Computed values

formula & system & functional & remark & quadrupole coupling C_Q of ⁷¹Ga [MHz] \\
\hline
amorphous phase of InGaZnO$_4$ (270 K/ps quench) & Ga atom (bonded to 4 O; 3.16 Å from the defect) at an O vacancy holding one H (charge +1; as H on metal; the missing O was bonded to 2 In and 1 Ga; nearest metals Ga at 1.9 Å, In at 2.3 Å, In at 2.6 Å, Zn at 2.8 Å and In at 3.1 Å) & LAK on r2SCAN geometries & such values missed their lab check; a learned potential made the glass & 17.2 \\